When H2 adsorbed on Si-terminated CoSi2(111) precovered with 8.1 Cl per nm² (1.12 nm² cell) is calculated with RPBE//rev-vdW-DF2 (remark: the same calculation in rev-vdW-DF2 missed its lab check on clean surfaces; the surface itself rearranges), the adsorption energy (negative values indicate binding) is 0.00 eV and the ΔE_ads relative to the clean surface (positive = weaker adsorption) is -0.01 eV.
When the reaction Ru(tmm)(CO)3 → Ru(tmm)(CO)2* + CO* (Ru(tmm)(CO)3 = tricarbonyl(trimethylenemethane)ruthenium) at a full inhibitor layer of pivalic acid (bound by tBuCOOH → C5H9O2* + ½ H2; 3.8 per nm²), less one molecule per cell, on bare Ru(0001) (1.57 nm² cell, gas at 10 Pa) is calculated with transition-state theory on r2SCAN+rVV10 (remark: not checked against measurements; from a constrained structure, not a true saddle; the inhibitors move aside, over an unknown barrier; the rate leaves out the wait in a deeper state, so may be far too fast; the top may be a constrained point on the way into the layer; with estimated vibrations), the log10 of the net rate per site in s⁻¹ at 150 °C, for this reaction in the absence of competing ones is -3.1, the log10 of the net rate per site in s⁻¹ at 250 °C, for this reaction in the absence of competing ones is -2.8 and the log10 of the net rate per site in s⁻¹ at 350 °C, for this reaction in the absence of competing ones is -2.6.
We ran RPBE on BH₃ on clean Ir(111) (molecular adsorbate, areal density 0.98 nm⁻²) (remark: the same calculation in r2SCAN+rVV10 missed its lab check; counts from the monomer, though the vapour can be largely dimers; at best metastable, as a reacted form is lower in r2SCAN+rVV10) and found that its E_ads (negative for stable adsorption) is -2.09 eV.
We ran r2SCAN+rVV10 on a parallel bilayer of InSe in AbbA BccB stacking (at -1% biaxial strain, sites lettered from the bottom, anions in capitals) (remark: not checked against measurements) and found that its highest valence-band energy minus the top-side vacuum energy, at 0.19 of the way from the Γ point to the K point is -6.005 eV, its wavefunction weight on layer 1 from the bottom at the valence band edge Ev is 50 %, its wavefunction weight on layer 2 from the bottom at the valence band edge Ev is 50 %, its conduction band minimum at Γ relative to the top vacuum level is -4.296 eV, its fraction of the CBM probability density in layer 1 from the bottom is 49 % and its fraction of the CBM probability density in layer 2 from the bottom is 51 %.
When the perovskite phase of NaTaO₃ ((001) film, biaxial ε∥ = -2%, SG Pnma) is calculated with r2SCAN+rVV10 (remark: not checked against measurements), the strain energy referenced to the fully relaxed, stress-free cell is 50.9 meV per formula unit and the average in-plane stress (tensile positive) is -7.1 GPa.
When the reaction Ti(CH3CH(CH3)OH)(CH3CH(CH3)O)3(NH2)* → Ti(CH3CH(CH3)O)3(NH2)* + CH3CH(CH3)OH* on N/Ti-terminated TiN(100) is calculated with rev-vdW-DF2 (remark: this method missed its lab check), the energy barrier for the surface reaction from the adsorbed initial state is 0.67 eV.
We ran transition-state theory on rev-vdW-DF2//r2SCAN+rVV10 on the reaction RuO4 → RuO3* + O* at a full inhibitor layer of trichloro(propyl)silane (bound by Si(nPr)Cl3 → SiC3H7Cl2* + Cl*; 2.0 per nm²), less one molecule per cell, on pristine Cu(111) (1.48 nm² supercell, gas pressure 10 Pa) (remark: not checked against measurements; its electronic state is in doubt; the inhibitors move aside, over an unknown barrier; with estimated vibrations) and found that its Arrhenius activation energy for reaction from the adsorbed state (250 °C) is 0.75 eV, its common logarithm of the forward reaction rate coefficient (per second, from the adsorbed state) at 250 °C is 5.9, its base-10 logarithm of the reverse rate coefficient in s⁻¹ at 250 °C is 10.6 and its log10 of the site-normalised forward rate (s⁻¹) at 250 °C, reverse step neglected is 4.2.
We ran harmonic transition-state theory on rev-vdW-DF2 on the decomposition of surface-bound BHCl₂ to surface-bound BCl₂ and hydrogen adatom on Rh(211) (remark: this method missed its lab check on barriers) and found that its log10 of the rate constant of the forward reaction in s⁻¹ at 200 °C is 12.3, its log10 of the rate constant of the forward reaction in s⁻¹ at 300 °C is 12.6, its log10 of the rate constant of the forward reaction in s⁻¹ at 400 °C is 12.7, its 300 °C reverse rate constant per site at unit coverages, log10(k/s⁻¹) is 9.5 and its log10 of the reaction probability per incident gas molecule at 300 °C is 0.0.
We ran HISS + one-dimensional multiphonon theory with HSE06 coupling on a substitutional Rh impurity at the Ga site (RhGa) in wurtzite gallium(III) nitride (space group P6₃mc) (spin state with total moment 0 μB for defect charge +2 and 1 μB for defect charge +1) (remark: such values missed their lab check badly, and real capture can be far faster) and found that its direct multiphonon-emission cross section for valence-band hole capture at room temperature, q = +1 is 1.8e-17 cm².
We ran HSE on V_O–H complex near the a-Al₂O₃/a-InGaZnO₄ interface (within non-crystalline Al₂O₃, 5.1 Å from interface no. 1) (remark: one site in one model; not checked against measurements) and found that its energy released on binding a free H atom, with the defect in charge state +1 both before and after is 3.86 eV.
When the reaction Al(TMEDA)* + 3 F* → Al vacancy + AlF3(TMEDA)(g) (TMEDA = tetramethylethylenediamine) at a top Al atom (originally bonded to 3 F and 3 O) on fluorinated (0001)-oriented alpha-phase Al₂O₃, fluorine areal density 10.2×10¹⁴ cm⁻² (on a reconstructed surface, cell area 1.37 nm²) is calculated with rev-vdW-DF2//r2SCAN+rVV10 (remark: not checked against measurements; the starting site has a lower form; the surface has many rebuilt forms, and lower ones may exist), the E_des(etch product) is 4.19 eV.
When NiH(tmeda)Cl adsorbed on Al/Ni-terminated NiAl(110) (tmeda: tetramethylethylenediamine) is calculated with rev-vdW-DF2, the net QTAIM charge on the adsorbate is -0.69 e, the work function shift on adsorption at 1 adsorbate per 1.64 nm² is -1.13 eV and the highest harmonic wavenumber of the adsorbate is 3055 cm⁻¹.
When OSiO* dissociation to SiO* + O* on the NiSi(111) surface exposing both Ni and Si is calculated with rev-vdW-DF2 (remark: this method missed its lab check; the barrier may be too low, as DFT didn't follow the whole path), the energy barrier for the surface reaction from the adsorbed initial state is 0.41 eV.
We ran HSE06-D3//r2SCAN+rVV10 on WCl₆ adsorbate on a clean TiO₂(101) substrate (anatase phase) (molecular adsorbate, areal density 0.86 nm⁻²) (remark: not checked against measurements; at best metastable, as a reacted form is lower in r2SCAN+rVV10) and found that its E_ads (negative for stable adsorption) is -1.03 eV.
When CO* on Al/Sc-terminated Al₃Sc(111) is calculated with rev-vdW-DF2 (remark: some starts fell apart, so it may be short-lived), the d(C_ads–Sc_surf), shortest is 2.23 angstrom and the carbon–oxygen bond length in the adsorbate is 1.15 angstrom.
When zinc blende AlN with Hf on 8.33% of the cation sites and C on 8.33% of the anion sites (stress-free, one quasi-random Al44Hf4C4N44 cell) is calculated with HSE06 on r2SCAN+rVV10 geometries (remark: not checked against measurements), the valence band offset relative to the wurtzite phase (anion-aligned) is 0.08 eV and the conduction band minimum relative to that of the wurtzite phase, anion-aligned is -0.74 eV.